Calculated properties

Compound	Space group	System	Method	Density of states within about 0.2 eV of the Fermi level [states/eV per atom]	Spin polarisation near the Fermi level [%]	Largest spin moment on one atom [μB]	Energy relative to the unstrained cell [meV/atom]	Mean in-plane stress, positive in tension [GPa]
CsNaMoCl6	P312	+2.4% biaxial strain in the (0001) plane	PBEsol	0.831	100	1.429	2.125	0.409